S1 Se1 Ti1 (P3m1), 2D sheet, number of layers: 5 by DFT (PBEsol) => density of states within about 0.2 eV of the Fermi level 0.254 states/eV per atom
Bi1 Sb1 Se1 Te2 (C2/m) by r²SCAN+D3(BJ) => hole mass (harmonic mean over directions) 0.127 m_e
As3 Sn4 (R-3m), neutral Sn_i defect, simulation box of 28 atoms by optB88-vdW (remark: doubtful) => density of states within about 0.4 eV of the Fermi level 0.299 states/eV per atom
Br1 I1 Nb1 O1 (C2), 2D sheet, number of layers: 2 by PBE+D3(BJ) => electron affinity 4.75 eV
Eu1 Ge4 Sr1 (I-4m2) by DFT (PBEsol) => lattice constant a 4.473 Å, lattice constant c 14.21 Å, density 6.192 g/cm³, mean distance to the nearest neighbour 2.693 Å, mean distance from Ge to its 3 nearest neighbours 2.478 Å
ordered GaP0.75As0.25 (P3m1), Ge_As defect, substituted fraction x = 1/4 by DFT (LDA) (remark: doubtful) => net spin moment of the cell 0.031 μB, largest spin moment on one atom 0.003 μB
hexagonal La2O2S (10-11), slab thickness = 6.2 Å by PBE0@PBE => electron affinity 0.73 eV
ordered InSe0.5S0.5 (P63mc), 2D sheet, number of layers: 2 by HSE06@PBE => calculated smallest direct gap 1.889 eV
alpha-MnSO4 by rSCAN (remark: doubtful: it includes the strain energy of another functional's geometry) => formation energy -1.70 eV/atom [measured: formation enthalpy -1064 kJ/mol (298 K)]
YBCO (YBa2Cu3O7), N substituting for O (site 2 of 4), 7.14% N by DFT (PBEsol) (remark: doubtful: the average over energy may be far from the value at the Fermi level itself, and can even change the other way) => density of states within about 0.4 eV of the Fermi level 0.441 states/eV per atom
Zn5S2Te3 (R3m), (11-20) surface, 4.1 Å film by DFT (r2SCAN) => ionization potential 5.90 eV
Ir1 O5 W1 (0 1 0) (Amm2), slab thickness = 5.9 Å by DFT (PBE) => work function 5.17 eV
C15b Laves phase CaMgNi4, Au_Ni defect, substituted fraction x = 1/16 by SevenNet-0 (machine-learned potential) => substitution energy -0.47 eV
Cu1 Ni1 Zn2 (Pmmm) by DFT (PBEsol) (remark: without LO-TO splitting) => highest zone-center phonon 248 cm-1
Ge1 N2 S1 Si1 (Cm) by DFT (PBE) => mean distance from S to its 2 nearest neighbours 2.187 Å
fluorite-type Al2Cu (1 1 0) (Fm-3m), slab thickness = 6.1 Å by rev-vdW-DF2 => work function 4.64 eV
Bi2 Sr1 Zr1 (R-3m) by PET-OMat-S (machine-learned potential) => shear modulus (Hill average) 17.41 GPa, Young's modulus (Hill average) 46.42 GPa, elastic constant C11 66.25 GPa, elastic constant C12 27.94 GPa, elastic constant C13 43.00 GPa, elastic constant C33 57.39 GPa
Au1 Bi2 Cu1 Fe2, (001) thin film, approx. thickness 8 Å, Sb instead of the outermost Bi by DFT (PBEsol) => magnetic moment 0.96 μB/atom
As2 B3 Sb1 (P3m1) by hybrid DFT (HSE06) => calculated widest gap near the Fermi level 1.324 eV, calculated gap between filled and empty levels 1.324 eV
ordered WSe1.5Te0.5 (Pmc21), 2D sheet, 1L by PET-OMat-S+D3(BJ) (machine-learned potential) => formation energy -0.31 eV/atom
As2 Fe2 K1 (1 0 1) (I4/mmm), slab thickness = 7.1 Å by RPBE => work function 3.86 eV
fcc Ru (1 1 1), slab thickness = 8.7 Å by EAM (force field) => surface energy 2.67 J/m2
Ge1 Mn1 (0 0 1) (P213), slab thickness = 9.2 Å by RPBE => work function 4.13 eV
MnBi (P63/mmc), (10-10) surface, 3.7 Å film by DFT (PBEsol) => density of states within about 0.2 eV of the Fermi level 0.496 states/eV per atom, spin polarisation near the Fermi level -42.58 %, largest spin moment on one atom 3.516 μB
2H-WSe2, S_Se defect, substituted fraction x = 1/16 by PBE+D3(BJ) => lattice constant a 3.272 Å, lattice constant c 12.76 Å, mean distance from the doped site to its 3 nearest neighbours 2.411 Å, change in volume per atom -0.697 %
Mo1 Nb1 S8 W2 (Pmm2), neutral V_S defect (next to 1 Mo and 2 W), simulation box of 24 atoms by rev-vdW-DF2 => density of states within about 0.4 eV of the Fermi level 0.284 states/eV per atom
W3Ge2Si4 (C2/m), (010) surface, 4.6 Å film by DFT (PBE) => density of states within about 0.2 eV of the Fermi level 0.762 states/eV per atom
Hf1 O6 Sn1 Sr2 (P4/m) by DFT (PBEsol) => lattice constant a 5.691 Å, lattice constant c 4.132 Å, density 7.052 g/cm³, mean distance to the nearest neighbour 2.168 Å, mean distance from Hf to its 6 nearest neighbours 2.057 Å
Al1 As1, (110) thin film, approx. thickness 10 Å, P instead of the outermost As by HSE06+D3(BJ) => calculated smallest direct gap 1.953 eV
As2 O1 Si2 (0 1 0) (Cmc21), slab thickness = 12.6 Å by DFT (PBEsol) => ionization potential 5.03 eV
Al1 B3 N2 P2 (0 1 0) (Cm), slab thickness = 7.6 Å by MACE-MPA-0 (machine-learned potential) => surface energy 0.66 J/m2
PdCoOSe (R3m), (11-20) surface, 7.9 Å film by DFT (LDA) => work function 5.14 eV